Calculated properties

monoclinic Y2MnO2Se2 [C2/m] / r²SCAN / mean Bader charge (Y): 2.12 e / mean Bader charge (Mn): 1.32 e / mean Bader charge (O): -1.42 e / mean Bader charge (Se): -1.36 e